We ran DFT (LDA) on Pb$_4$Sn$_4$S$_4$TeSe$_3$ in I4/mmm (remark: doubtful: the cell and its end members may not have kept one structure) and found that its energy of mixing from PbSnSSe and PbSnSTe in the P4/mmm structure is 0.432 meV/atom.